First-principles data

1. thermal atomic layer deposition of Mo on Mo(110) using MoOF4, NH3 and H2, pulsed in that order, doses: 10 Pa for 2 s then 100 Pa for 10 s then 100 Pa for 10 s, with 5 s purges: a mean-field microkinetic model on rev-vdW-DF2 (worse than guessing on published processes) (remark: this model missed its lab check; saturation is unsure, as dense layers rebuild the surface; by-products leave only because the model's crowding weakens their binding; self-limited growth, with solid MoN favoured) net Mo growth per cycle at 300 °C 0.17 atoms/nm²